{"compound": "InGaZnO4", "space_group": "P2/m", "system": "Si on Ga's site next to Zn on Ga's site, Ga and Zn ordered in rows, charge +1, spin 1/2, about C1 symmetry, nucleus: Zn with 5 O at 1.95 to 2.17 Å, part of the defect, 2.15 Å from the atom with the most spin", "method": "r²SCAN on HSE06 geometries", "local spin population from Voronoi analysis [electrons]": 0.002}
{"compound": "gas-phase reaction YCp2(SiH3) → YCp2 + SiH3", "method": "a collision-limit estimate on PBE0-D3(BJ)", "remark": "not checked against measurements", "common logarithm of an upper bound on the high-pressure-limit rate constant in s⁻¹ at 200 °C": -12.4, "common logarithm of an upper bound on the high-pressure-limit rate constant in s⁻¹ at 300 °C": -7.2, "common logarithm of an upper bound on the high-pressure-limit rate constant in s⁻¹ at 400 °C": -3.5}
{"compound": "Σ19 (532)[-111] symmetric tilt grain boundary in CsCl-type IrAl", "method": "LAK + Landauer transport", "remark": "the same calculation in r2SCAN missed its lab check on pure metals' clean boundaries; may not be converged", "Sharvin-corrected specific resistance [fΩ m²]": 8.03, "mean reflection coefficient for electrons [%]": 69.4, "G/A (Landauer) [×10¹⁵ S/m²]": 0.08644}
{"compound": "dissociation of adsorbed AlHF into adsorbed AlH and F on the Al/Co-terminated CoAl(110) surface", "method": "harmonic transition-state theory on optB88-vdW//rev-vdW-DF2", "remark": "the same calculation in rev-vdW-DF2 missed its lab check on barriers", "log10 of the forward rate constant in s⁻¹ at 200 °C": -2.6, "log10 of the forward rate constant in s⁻¹ at 300 °C": 0.1, "log10 of the forward rate constant in s⁻¹ at 400 °C": 1.9, "log10 k_b (s⁻¹ per site, unit coverages) at 300 °C": 12.0}
{"compound": "CoSi2 (cobalt disilicide)", "space_group": "Fm-3m", "system": "cubic fluorite, constant equitriaxial tension of 2 GPa plus stretching along [100], other σ components relaxed, Δσ and Δε taken from the equitriaxial state", "method": "DFT (r2SCAN)", "remark": "run without spin, though a magnetic state lies lower at the highest stress; past the first instability in r2SCAN", "strain enthalpy at 60% tensile strain [meV atom⁻¹]": 1044.3, "strain enthalpy at 62.5% tensile strain [meV atom⁻¹]": 1108.2, "strain enthalpy at 65% tensile strain [meV atom⁻¹]": 1171.4}
{"compound": "single gas-phase pair of neutral H and Cu atoms", "system": "ΔE = E_pair − ΣE_atom, lowest electronic state identified", "method": "scalar-relativistic LDA", "remark": "not checked against measurements", "pair interaction energy at an interatomic distance of 1.2 Å [eV]": -2.761}
{"compound": "P42/nmc-phase HfO2 (tetragonal)", "system": "film constrained in plane to the (101) net of the polar phase, biaxially strained by +2%, in its own energetically favored orientation", "method": "DFT (LDA)", "remark": "not checked against measurements; the tetragonal cell is distorted, and is tetragonal only on average", "tr(ε_∞)/3": 5.15}
{"compound": "a 3-atom Al cluster on bare GaAs(110)", "system": "lowest flat-lying form", "method": "r²SCAN+rVV10", "remark": "the flat form isn't level", "d_min(Al-Al) in the cluster [Å]": 2.74, "distance to the nearest surface Ga atom [Å]": 2.62, "overall charge state of the cluster from Bader charge analysis [e]": 2.31, "m_s of the cluster (Hirshfeld, net) [μ_B]": 0.4, "adhesion energy relative to the free cluster frozen in its supported geometry (positive = bound) [eV]": 4.93}
{"compound": "InBi (indium bismuthide)", "space_group": "P4/nmm", "system": "relaxed using the r2SCAN functional", "method": "r²SCAN with spin–orbit coupling", "remark": "without dispersion, so weakly bound layers or chains may lie too far apart", "resistivity–mean free path product for transport along a, constant-λ approximation [×10⁻¹⁶ Ω m²]": 91.6, "(ρ₀λ)_c, constant mean free path [×10⁻¹⁶ Ω m²]": 165, "ρλ product (constant mean free path, from the direction-averaged conductivity) [×10⁻¹⁶ Ω m²]": 108}
{"compound": "clean Pd(111)", "system": "etch step HF(g) → F (on 3 Pd) + H (on 3 Pd) (HF breaking its H-F bond), 1.05 nm² supercell", "method": "transition-state theory on RPBE//r²SCAN+rVV10", "remark": "not checked against measurements; its electronic state is in doubt", "base-10 logarithm of the forward rate per unoccupied site in s⁻¹, from the gas at 1 Torr, 25 °C": -12.4, "base-10 logarithm of the forward rate per unoccupied site in s⁻¹, from the gas at 1 Torr, 250 °C": -5.6, "base-10 logarithm of the forward rate per unoccupied site in s⁻¹, from the gas at 1 Torr, 600 °C": -1.9}
{"compound": "a-Ta2O5 with an OH site density of 4.7 sites/nm²", "system": "reaction MoCl5 → MoCl4* + Cl* at a full inhibitor layer of (dimethylamino)trimethylsilane (bound by SiMe3(NMe2) + H* → SiC3H9* + C2H7N; 3.9 per nm²), less one molecule per cell,, 10 Pa gas pressure, 1.27 nm² cell", "method": "transition-state theory on rev-vdW-DF2//r²SCAN+rVV10", "remark": "not checked against measurements; a higher saddle may lie on the way; an unconfirmed saddle; one patch of a glass that a learned potential made; the slab has a lower form; with estimated vibrations", "Arrhenius E_a of the reaction from the adsorbed state at 400 °C [eV]": 0.81, "common logarithm of the forward reaction rate coefficient (per second, from the adsorbed state) at 400 °C": 6.8, "log10(forward TOF / s⁻¹) at 400 °C, without the back reaction": -3.5}
{"compound": "vacancy-compensated Y-doped ZrO2 (monoclinic, P21/c) with 6.25% Y on cation sites and 1.56% vacancies on O sites", "system": "epitaxially strained to the (001) plane of the polar phase at -2% biaxial strain, in its own lowest-energy orientation, single Zr30Y2O63 SQS", "method": "DFT (r2SCAN)", "remark": "not checked against measurements", "⟨ε^S⟩, static relative permittivity": 18.7, "out-of-plane static dielectric constant (constant strain, long axis parallel to the film normal, twofold axis perpendicular to it)": 16.3, "tr(ε_∞)/3": 4.78, "minimum principal static dielectric constant (clamped, constant strain)": 16.0, "intermediate principal value of the clamped static dielectric tensor": 19.7, "maximum principal value of the clamped static dielectric tensor (constant strain)": 20.5}
{"compound": "Nb", "space_group": "Im-3m", "system": "C migration by the interstitial mechanism, path: the lowest for long-range travel", "method": "DFT-PBEsol", "remark": "an unconfirmed saddle; this method missed its lab check", "lowest principal value of the migration dipole tensor, P_saddle − ⟨P_ground⟩ with the ground state averaged over its orientations (positive when it dilates the lattice) [eV]": -5.0, "intermediate principal value of the saddle-point elastic dipole tensor relative to the orientation-averaged ground state (positive = expansive) [eV]": 3.9, "largest principal value of the saddle-point elastic dipole tensor relative to the orientationally averaged ground-state dipole tensor (positive for lattice expansion) [eV]": 3.9}
{"compound": "amorphous indium gallium zinc oxide with an atomic ratio of In:Ga:Zn = 4:1:1", "system": "O atom (bonded to 2 In and 1 Ga; 3.84 Å from the defect) at interstitial H (charge -1; as H on metal; nearest metals Zn at 1.6 Å, In at 1.8 Å, In at 3.0 Å, Ga at 3.2 Å and In at 3.2 Å)", "method": "DFT (r2SCAN)", "remark": "not checked against measurements; a learned potential made the glass; usually not the lowest form at this charge; without the cell's charged background, about 0.2 eV higher per unit of positive charge; with the core hole its sign may differ", "initial-state contribution to the O 1s binding energy shift from the average over O atoms in the defect-free film [eV]": 0.10, "O 1s binding energy shift in the initial-state approximation, relative to the same atom without the defect [eV]": 0.08}
{"compound": "the gas-phase dissociative ionization e⁻ + GaH(NMe2) → Ga(NMe2) + H⁺ + 2 e⁻", "method": "r²SCAN-D4//ωB97X-D3(BJ)", "remark": "not checked against measurements", "thermodynamic threshold (T = 0 K) [eV]": 15.06}
{"compound": "rutile SnO2", "space_group": "P42/mnm", "system": "N on O's site, charge -1", "method": "DFT (r2SCAN)", "q_Bader(Sn) averaged over 3 atoms 2.0 Å from the defect center [e]": 2.49, "Bader charge of one O atom 2.7 Å from the defect center [e]": -1.30, "q_Bader(O) averaged over 8 atoms 3.0 Å from the defect center [e]": -1.29, "q_Bader(O) averaged over 2 atoms 3.2 Å from the defect center [e]": -1.29, "Bader charge of one O atom 3.4 Å from the defect center [e]": -1.29}
{"compound": "D019 WIr3", "space_group": "P63/mmc", "system": "r2SCAN structure", "method": "HSE06 + Boltzmann transport with a constant mean free path", "remark": "the same calculation in r2SCAN missed its lab check", "apparent charge-carrier density from the modulus of the mean Hall constant at 295 K [×10²² cm⁻³]": 21.0, "Hall mobility at 295 K normalized to a 1 nm mean free path [cm² V⁻¹ s⁻¹]": 0.273}
{"compound": "vitreous MgSiO3", "system": "reaction Si-O + HF → Si-F + H-O of one molecule with one Si-O bond, at one typical 1.62 Å bond of the attacked SiO4 unit, leaving O shared by 1 Si and 2 Mg, its other bonds at 98° and 130° to this one", "method": "PBE0-D3(BJ) on r²SCAN+rVV10 geometries", "remark": "not checked against measurements; a learned potential made the glass; other bonds change too; the search is unsure in glasses with a metal", "reactant complex energy with respect to the isolated molecule and the empty glass [eV]": -1.07}
{"compound": "an isolated pair of neutral C and Sn atoms", "system": "lowest electronic state found, relative to the separate atoms", "method": "scalar-relativistic r²SCAN", "remark": "not checked against measurements", "pair interaction energy at an interatomic distance of 0.45 Å [eV]": 862.8, "pair interaction energy at an interatomic distance of 0.5 Å [eV]": 643.8, "pair interaction energy at an interatomic distance of 0.6 Å [eV]": 362.1, "pair interaction energy at an interatomic distance of 0.7 Å [eV]": 209.7, "pair interaction energy at an interatomic distance of 0.8 Å [eV]": 126.0, "pair interaction energy at an interatomic distance of 0.9 Å [eV]": 78.05}
{"compound": "H⁺ fragment ion production via e⁻ + MoHF4 → MoF4 + H⁺ + 2e⁻ in the gas phase", "method": "B2GP-PLYP-D3(BJ)//ωB97X-D3(BJ)", "remark": "not checked against measurements", "thermodynamic threshold (T = 0 K) [eV]": 15.28}
{"compound": "MnP-type NiSi(010) / about 10 Å of melt-quenched TiN / MnP-type NiSi(010) junction", "system": "3 small samples computed, value for the lowest in energy, bottom layer written first and top layer last, close-packed atomic rows parallel", "method": "DFT (r2SCAN)", "remark": "a learned potential made the glass", "mean Bader charge of the interlayer's N atoms [e]": -1.74, "mean Bader charge of the interlayer's Ti atoms [e]": 1.75}
{"compound": "O-O dimer formed by self-trapped holes (peroxide, defect charge +2) in a-Ga2O3", "system": "on atoms within a few Å of an O site at the VBM, initial O–Ga bond lengths 1.84, 1.92 and 2.11 Å, E_F at the CBM, relative to the pristine film", "method": "hybrid DFT (HSE06)", "remark": "a learned potential made the glass; not checked against measurements, and a related check on crystals missed; one site in one model", "formation energy in charge state +2 [eV]": 4.71}
{"compound": "homoepitaxial W cluster of 6 atoms on W(110)", "system": "not reacted with the substrate", "method": "DFT-PBEsol", "remark": "the same calculation in r2SCAN+rVV10 missed its lab check", "energy of the heaped or upright form less the flat-lying form [eV]": 2.03}
{"compound": "reaction Ti(C6H6)* → Ti(cyclo[CCHCHCHCHCH])* + H* on Si-terminated C49-TiSi2(021) (axes a < c < b)", "method": "rev-vdW-DF2", "remark": "this method missed its lab check", "reaction barrier measured from the adsorbed reactant [eV]": 2.00}
{"compound": "indium zinc oxide (amorphous, 5 In per 1 Zn)", "system": "O atom (bonded to 1 In and 2 Zn; 3.45 Å from the defect) at an O vacancy holding one H (charge +1; as H on metal; the missing O was bonded to 1 In and 2 Zn; nearest metals In at 1.8 Å, Zn at 2.1 Å, Zn at 2.7 Å, In at 3.6 Å and In at 3.6 Å)", "method": "HSE06 on r²SCAN geometries", "remark": "such values missed their lab check; a learned potential made the glass", "¹⁷O quadrupole coupling constant (C_Q) [MHz]": 5.74}
{"compound": "an isolated pair of neutral Be and Sn atoms", "system": "lowest electronic state found, head-on collision, by centre-of-mass energy", "method": "scalar-relativistic PBE0", "remark": "not checked against measurements", "closest-approach distance at 1000 eV [Å]": 0.3685, "closest-approach distance at 3000 eV [Å]": 0.2299}
{"compound": "4H-SiC slab with SiO2-covered polar surfaces", "system": "O atom (bonded to 1 H at 0.98 Å and 2 Si at 1.76 Å; 4.2 Å from the defect's centre; 4.3 Å into the amorphous SiO2 from the interface at the Si face (0001) of 4H-SiC) at an O vacancy (charge +2; 3.8 Å into the amorphous SiO2 from the interface at the C face (000-1) of 4H-SiC) in a stack", "method": "HSE06 ΔSCF", "remark": "atoms' shifts narrowly missed their lab check; one small model of the interface; atoms move off their sites; not converged with the cell's size", "O 1s XPS peak shift toward higher binding energy from the average position inside the amorphous SiO2 before the defect is introduced [eV]": 3.92}
{"compound": "dissociation of adsorbed HCOOH into adsorbed HCOO and H on CH3C-precovered Rh(111) (4.0 CH3C per nm²)", "system": "supercell area of 1.01 nm²", "method": "RPBE//rev-vdW-DF2", "remark": "any barrier to entering the layer is left out", "transition-state level on the energy profile, with the gas-phase reactant as zero [eV]": 0.37}
{"compound": "Pd2Si (palladium silicide)", "space_group": "P-62m", "system": "Pd antisite on the Si site, Wyckoff multiplicity 1, site symmetry -62m", "method": "RPBE + dilute-defect thermodynamics", "remark": "not checked against measurements; the crystal distorts easily, so it may depend on the cell", "apparent defect formation energy at 300 °C, stoichiometric composition [eV]": 3.25, "Arrhenius formation energy at 300 °C in Pd-rich material (0.2 at.% excess Pd) [eV]": 1.80, "Arrhenius formation energy at 300 °C in Si-rich material (0.2 at.% excess Si) [eV]": 4.07}
{"compound": "single gas-phase pair of neutral B and Rb atoms", "system": "lowest electronic state found, classical scattering, repulsive part of the potential, vs. center-of-mass energy", "method": "scalar-relativistic PBE0", "remark": "not checked against measurements", "σ_MT(E = 100 eV) [Å²]": 2.55, "σ_MT(E = 300 eV) [Å²]": 1.35, "σ_MT(E = 1000 eV) [Å²]": 0.582, "σ_MT(E = 3000 eV) [Å²]": 0.236}
{"compound": "a-SiO2 with an OH site density of 4.1 sites/nm²", "system": "reaction MoF6 → MoF5* + F* at a full inhibitor layer of butylphosphonic acid (bound by BuPO3H2 + OH* → PC4H10O3* + H2O; 3.4 per nm²), less one molecule per cell,, 10 Pa gas pressure, 1.45 nm² cell", "method": "transition-state theory on r²SCAN+rVV10", "remark": "not checked against measurements; an unconfirmed saddle; one patch of a glass that a learned potential made; the slab has a lower form; with estimated vibrations", "lg(A/s⁻¹) for the forward reaction of the adsorbed reactant, T = 400 °C": 13.2, "common logarithm of the forward reaction rate coefficient (per second, from the adsorbed state) at 400 °C": 2.3}
{"compound": "wurtzite AlN", "space_group": "P63mc", "system": "C on N's site next to Ge on Al's site, in its lowest form at each charge", "method": "DD-r²SCAN", "remark": "not checked against measurements", "trap level E_t − E_v (0/2-) [eV]": 6.03, "pressure coefficient of the (0/-2) charge transition level with respect to the valence band edge [meV/GPa]": 26, "pressure coefficient of the (0/-2) transition level relative to the conduction band, as depth below the CBM [meV/GPa]": 18}